At the DFT (r2SCAN) level, antimony at the zinc position (SbZn) in zinc selenide (ZnSe) shows a distance from the Sb atom to its nearest neighbour, Se (charge 0) of 2.68 Å, a displacement of the Sb atom from the lattice site (charge 0) of 0.90 Å, a distance from the Sb atom to its nearest neighbour, Zn (charge -1) of 2.67 Å and a displacement of the Sb atom from the lattice site (charge -1) of 1.05 Å.
At the hybrid DFT (HSE06) level, Mo-site Sb in free-standing 2H-MoSe₂ single layer (remark: such sites, shapes and spins missed their lab check) shows a distance from the Sb atom to its nearest neighbour, Se (charge -1) of 2.64 Å, a Bader charge of the Sb atom (charge -1) of 1.29 e, a net spin moment (charge -2) of 1 μB, a distance from the Sb atom to its nearest neighbour, Se (charge -2) of 2.69 Å and a Bader charge of the Sb atom (charge -2) of 1.20 e.